Calculated properties

We ran rVV10 on Na2H11PO8 in Pmn21 (-1.5% uniaxial strain along [100]) (remark: without LO-TO splitting) and found that its maximum zone-center phonon frequency (no LO-TO splitting) is 3445 cm-1.